Calculated properties

Q: What does SCAN give for BaCaRuBO6 (#216) (remark: not the ground state)?
A: The net magnetization is 0.30 μB/atom.

Q: What does EV93 give for Pd5Ni4 (#71) (uniaxial [100] strain of +2%)?
A: The net magnetization is 0.53 μB/atom.